Simulation summary

- VCo5 (Cmmm, orthorhombic): MEAM (force field) bulk modulus 191 GPa
- RhIrPt2 (F222, orthorhombic): DFT (r2SCAN) bulk modulus 302 GPa
- MnNiS4 (Imma): PET-OMat-S (machine-learned potential) (remark: not the ground state) bulk modulus 42 GPa
- YInN2 (Pmmm, orthorhombic): DFT (PBEsol) bulk modulus 172 GPa
- RaCa2Sb2 (P-3m1): N12 bulk modulus 30 GPa
- Ta11W (Cmmm, orthorhombic): DFT (PBEsol) bulk modulus 215 GPa
- Ti6TaMoCu4 (I4/mmm): EAM (force field) (remark: doubtful: it relaxed to a cell whose proportions differ from the given one's by over 8%) bulk modulus 127 GPa
- HfTaGaC (P-3m1): DFT (PBEsol) bulk modulus 176 GPa
- Ga4SeSTe4 (Cm): DFT (PBEsol) bulk modulus 27 GPa
- Sc2Te3 (C2/m, monoclinic): DFT (PBEsol) bulk modulus 40 GPa
- Ru4Ir3RhCo6 (Pm, monoclinic): PET-OMat-S (machine-learned potential) bulk modulus 226 GPa
- Cs2Sr2STe2 (C2/m): DFT (PBEsol) bulk modulus 14 GPa
- wurtzite SiC: DFT (r2SCAN) bulk modulus 228 GPa; vs measured: SiC (β (cubic), F-43m): bulk modulus 224 GPa
- La3GeS2 (Immm, orthorhombic): DFT (PBEsol) bulk modulus 75 GPa
- Al4PAs3 (P3m1, trigonal): PET-OMat-S (machine-learned potential) bulk modulus 68 GPa
- Sc6IrO12 (R-3): hybrid DFT (HSE06) bulk modulus 178 GPa
- LuCoH3 (Cmcm): MACE-MPA-0 (machine-learned potential) bulk modulus 119 GPa
- Y5PdTe4 (I4/m, tetragonal): DFT (PBEsol) bulk modulus 66 GPa
- BaGeAs2 (I-42d, tetragonal): PET-MAD-S 1.6 (machine-learned potential) bulk modulus 44 GPa
- Ta2NbSe3 (R32, rhombohedral): DFT (r2SCAN) bulk modulus 169 GPa
- Co2Ni2Cu (P-3m1, trigonal): DFT (PBEsol) bulk modulus 221 GPa
- Mg2MnIBr5 (Cm, monoclinic): r2SCAN+rVV10 bulk modulus 20 GPa
- LaPdGa (P-62m, hexagonal): DFT (PBEsol) bulk modulus 89 GPa
- GaSI (Pmn2_1, orthorhombic): rVV10 bulk modulus 21 GPa